First-principles data

Calculations on amorphous Zn62In38 oxide with r2SCAN+rVV10 (remark: a learned potential made the glass) yield a specific heat capacity in the harmonic approximation at 500 K of 0.486 J/g·K and a specific heat capacity in the harmonic approximation at 600 K of 0.498 J/g·K.
Calculations on amorphous Se<sub>0.65</sub>Ge<sub>0.23</sub>In<sub>0.12</sub> with r2SCAN+rVV10 (remark: a learned potential made the glass) yield a specific heat capacity in the harmonic approximation at 100 K of 0.209 J/g·K, a specific heat capacity in the harmonic approximation at 150 K of 0.250 J/g·K, a specific heat capacity in the harmonic approximation at 200 K of 0.271 J/g·K, a specific heat capacity in the harmonic approximation at 250 K of 0.282 J/g·K, a specific heat capacity in the harmonic approximation at 300 K of 0.289 J/g·K and a specific heat capacity in the harmonic approximation at 400 K of 0.295 J/g·K.
With r2SCAN+rVV10, we obtain for amorphous tin indium gallium oxide (In/(Sn+In+Ga) = 0.19, Ga/(Sn+In+Ga) = 0.12) (remark: a learned potential made the glass) a specific heat capacity in the harmonic approximation at 100 K of 0.160 J/g·K, a specific heat capacity in the harmonic approximation at 150 K of 0.238 J/g·K, a specific heat capacity in the harmonic approximation at 200 K of 0.299 J/g·K, a specific heat capacity in the harmonic approximation at 250 K of 0.346 J/g·K, a specific heat capacity in the harmonic approximation at 300 K of 0.380 J/g·K and a specific heat capacity in the harmonic approximation at 400 K of 0.423 J/g·K.
With r2SCAN+rVV10, we obtain for amorphous Se<sub>0.45</sub>As<sub>0.42</sub>Ge<sub>0.13</sub> (remark: a learned potential made the glass) a specific heat capacity in the harmonic approximation at 100 K of 0.220 J/g·K, a specific heat capacity in the harmonic approximation at 150 K of 0.267 J/g·K, a specific heat capacity in the harmonic approximation at 200 K of 0.289 J/g·K, a specific heat capacity in the harmonic approximation at 250 K of 0.302 J/g·K, a specific heat capacity in the harmonic approximation at 300 K of 0.309 J/g·K and a specific heat capacity in the harmonic approximation at 400 K of 0.316 J/g·K.